rev-vdW-DF2//r2SCAN+rVV10 run on amorphous SiO2 surface with 4.1 fluorine atoms per square nanometer, etch step (*O)2SiF2 + NF3(g) → (*O)SiF3 + *ONF2 (NF3 breaking the Si-O back bond), at the Si that starts bonded to F at 1.56, F at 1.58, O at 1.60 and O at 1.61 Å, whose 1.61 Å bond breaks, 1.45 nm² cell (remark: not checked against measurements; one patch of a glass that a learned potential made; one site of one small amorphous model; the surface is metastable, as it has a lower form) finished: reactant adsorption energy (negative if bound) = -0.25 eV, reaction energy from separated reactants to product = -0.21 eV, ΔE_rxn (separated reactants → product, best site found) = -0.38 eV
HSE06-D3(BJ)//r2SCAN+rVV10 run on (0001)-oriented β-Si3N4 covered by OH and NH species at respective areal densities of 6.0 and 6.0 per nm², etch step (*N)2(*NH)SiF + HF(g) → (*N)2SiF2···*NH2 (HF adding across the Si-N back bond (to *NH)), 1.50 nm² cell (remark: not checked against measurements; the surface is metastable, as it has a lower form) finished: reactant adsorption energy (negative if bound) = -0.56 eV